{"formula": "surface reaction C5H4(C2H5)* + O* → cyclo[C(CH2CH2)CHCHCHCH]* + OH* on the (100) facet of Ir", "xc": "RPBE//rev-vdW-DF2", "reaction barrier referenced to the separately adsorbed reactants [eV]": 1.31}